Simulation summary

When a Ge dangling bond (backed by two O and one Ge) with added NH2 near the interface of GeO2 on Ge(001) (model 2) (1.2 angstroms inside the GeO2 (amorphous) from interface 1) is calculated with DFT-HSE06 (remark: one site in one model; shallow levels aren't counted; a lower structure may be missing; its depth differs with its charge), the stable charge across the gap of Ge is 0.00 e.